Computed values

Compound, Space group, Theory, Remark, Magnetic moment per atom [μB/atom]
CsLiMgH₄, P4/nmm, r2SCAN meta-GGA, -, 0.00
Li₂Ti₂VN₅, Cc, r2SCAN meta-GGA, -, 0.00
CoVWN₄, P-4m2, r2SCAN meta-GGA, -, 0.00
Ba₃HfSe₅, P4/ncc, r2SCAN meta-GGA, -, 0.00
Sr₂HfZn, I4/mmm, r2SCAN meta-GGA, -, 0.00
Nb₂FeCo, P2/c, r2SCAN meta-GGA, the magnetic order is undecided, 1.17
Li₂Sc₃Cr₃O₆(CO₃)₄, P-1, r2SCAN meta-GGA, the magnetic order is undecided, 0.00
Ce₂Co₃P₂N₂, Cmcm, r2SCAN+rVV10, the magnetic order is undecided, 0.07
Pt3RhO5, P2/m, r2SCAN meta-GGA, -, 0.00
HfTaMoSe₆, C2, r2SCAN+rVV10, -, 0.00
Co₃RhSi₂, P4/mmm, r2SCAN meta-GGA, -, 0.72
hafnium dinitrate oxide, P2₁, r2SCAN+rVV10, -, 0.00